Calculated properties

1. ordered CaIn1.5Ga0.5 (space group No. 25): r2SCAN C_abs/V of a small sphere in water (400–700 nm) 22 μm²/μm³, C_abs/V of a small sphere in water (700–1350 nm) 4.7 μm²/μm³
2. Re2Mo2NiS8 (space group No. 44): r2SCAN shifted to the HSE06 gap static refractive index n(0) 3.43, ε_inf 11.8, n at 589 nm 3.74, optical birefringence (λ → ∞) 0.098, refractive-index anisotropy at 589 nm 0.628, threshold energy for direct absorption of 1 per micrometer 1.65 eV
3. IrSbS (space group No. 14): HSE06 theoretical direct gap Eg^dir 1.83 eV, theoretical band-gap energy (incl. SOC) 1.34 eV, theoretical min. direct gap (incl. SOC) 1.75 eV
4. MnBi2Br8 (space group No. 12): r2SCAN+U+rVV10 energy separation between the spin-up and spin-down valence band maxima 0.49 eV, onset of opposite-spin states above the bottom of the conduction band 0.05 eV
5. AlSr (space group No. 63): r2SCAN average QTAIM charge of Sr 1.29 e, average QTAIM charge of Al -1.29 e
6. AuLiF5 (space group No. 2): r2SCAN splitting of the top two valence bands 0.10 eV
7. CsF3 (space group R-3m): r2SCAN mean Bader basin volume V_Bader of Cs 33.7 Å³, mean Bader basin volume V_Bader of F 14.4 Å³
8. Ca6Ir2Au (space group Immm): r2SCAN g(EF) 0.42 per eV per atom